Computed values

With LDA (VWN), we obtain for BiRuSc₂O₆ [R3] ((0001)-plane biaxial strain: +1.5%) (remark: doubtful: the smearing may have much effect on the result) a net magnetic moment of 0.10 μB/atom. Calculations on PtAl2 [P4/mmm] with LAK yield a density of states within about 0.2 eV of the Fermi level of 0.383 states/eV per atom and a mean Fermi velocity of 8.541 10⁵ m/s. Calculations on PbCu₂CaSe₄ [I4̄] with PBE+D3 yield a formation energy of -0.55 eV/atom. With GGA-PBE, we obtain for Zn₃CdO₄ [Pm] a shortest distance from Cd to its first shell of neighbours of 2.184 Å and a longest distance from Cd to its first shell of neighbours of 2.236 Å. With DFT-LDA, we obtain for Au₂PtIr [P6̄m2] a volume of 15.6 Å³/atom. Calculations on příbramite (CuSbSe₂) ((001) plane strained biaxially by +3%, remaining dimensions unchanged) with GGA-PBEsol yield a hole mass (harmonic mean over directions) of 1.486 m_e. With r²SCAN, we obtain for Nb a density of states within about 0.2 eV of the Fermi level of 1.403 states/eV per atom and a mean Fermi velocity of 6.040 10⁵ m/s. Calculations on Cu4In3GaO8 [P2/m] (at 12 GPa) with MACE-MPA-0 (machine-learned potential) yield a volume of 12.5 Å³/atom. With r²SCAN, we obtain for Ni₂PtSi₆ [P3̄m1] (with the lattice vectors of CoNi₂Si₆) a density of states within about 0.2 eV of the Fermi level of 0.239 states/eV per atom. Calculations on Ti₂CaBaO₆ [P4/mmm] with PET-MAD-S 1.6+D3(BJ) (machine-learned potential) yield a lowest optical phonon at the zone centre (negative if imaginary) of -124.9 cm⁻¹. With LAK, we obtain for a 2D sheet of MoSeTe a formation energy of -0.39 eV/atom. With GGA-PBE, we obtain for AlGaP₂ [P3m1] (-1.5% axial strain in the [112̄0] direction) a volume of 20.7 Å³/atom. Calculations on AlHf₂N₃ [Immm] (under 12 GPa) with DFT-LDA yield a density of states within about 0.2 eV of the Fermi level of 0.218 states/eV per atom. With GGA-PBE, we obtain for SnHfSr₂O₆ [I4/m] (-2% axial strain in the [110] direction) (remark: doubtful) a hole mass (harmonic mean over directions) of 2.019 m_e. With GGA-PBEsol, we obtain for GeSiO₄ [P2] a calculated band gap of 4.21 eV. With LAK, we obtain for WPI [P6̄m2] a calculated band gap of 0.00 eV.